| compound | space group | method | a-axis length [Å] | cell parameter along the c axis [Å] | volumetric mass density [g/cm3] | ⟨dNN⟩ [Å] | smallest interatomic separation [Å] |
|---|---|---|---|---|---|---|---|
| Na4InBr5 | I4/m | HSE06 | 9.723 | 6.221 | 3.424 | 2.968 | 2.933 |